DFT results

DFT (PBEsol) run on Sc3SeTe2 (space group Immm) finished: softest optical mode frequency at q = 0 (negative if unstable) = 49.74 cm^-1
PET-OMat-S (machine-learned potential) run on PdSe2 (palladium diselenide) (space group No. 14), pressure: 2 GPa finished: softest optical mode frequency at q = 0 (negative if unstable) = 73.49 cm^-1
DFT-LDA run on Sb2S2Se (space group No. 166), pressure: 1.5 GPa finished: softest optical mode frequency at q = 0 (negative if unstable) = 65.97 cm^-1
r2SCAN meta-GGA run on TiW4 (space group No. 87) finished: softest optical mode frequency at q = 0 (negative if unstable) = 152.9 cm^-1
DFT (PBEsol) run on Ag2PbO2 (silver plumbite) (space group No. 15), +1.2% (010) biaxial strain finished: softest optical mode frequency at q = 0 (negative if unstable) = 39.96 cm^-1, mean electronic dielectric constant ε∞ = 8.303, n∞ (orientational average) = 2.881
r2SCAN meta-GGA run on Cs2AgAs (space group Cmcm) finished: softest optical mode frequency at q = 0 (negative if unstable) = 36.96 cm^-1, mean electronic dielectric constant ε∞ = 6.168, n∞ (orientational average) = 2.484
r2SCAN meta-GGA run on Fr3LaF6 (space group No. 87) finished: softest optical mode frequency at q = 0 (negative if unstable) = -41.27 cm^-1, mean electronic dielectric constant ε∞ = 2.264, n∞ (orientational average) = 1.505, birefringence Δn (ne − no) = 0.015
DFT (PBEsol) run on ScAlN2 (space group No. 141), pressure: 12 GPa finished: softest optical mode frequency at q = 0 (negative if unstable) = 233.0 cm^-1, lattice thermal conductivity at room temperature, averaged over x, y and z = 17.74 W/m·K, κL perpendicular to c at room temperature = 16.65 W/m·K, directionally averaged lattice thermal conductivity at room temperature without isotope scattering = 17.75 W/m·K
r2SCAN meta-GGA run on Ga2AlP3 (space group C2221) finished: softest optical mode frequency at q = 0 (negative if unstable) = 103.8 cm^-1, lattice thermal conductivity at room temperature, averaged over x, y and z = 45.15 W/m·K, directionally averaged lattice thermal conductivity at room temperature without isotope scattering = 46.05 W/m·K
HSE06 hybrid DFT run on Si2Ge3C (space group No. 44) finished: softest optical mode frequency at q = 0 (negative if unstable) = 105.2 cm^-1
PET-OMAD-S (machine-learned potential) run on L12 TaRh3 (space group No. 221) finished: softest optical mode frequency at q = 0 (negative if unstable) = 132.7 cm^-1
DFT (PBEsol) run on Cu5Ga (space group Cmmm), +2% biaxial strain in the (001) plane finished: softest optical mode frequency at q = 0 (negative if unstable) = 124.3 cm^-1